PBEsol, harmonic gives AuBa$_{2}$Bi (Fm-3m) (element: Au) an Au RMS thermal displacement per Cartesian direction at 298 K from PBEsol of 0.218 Å.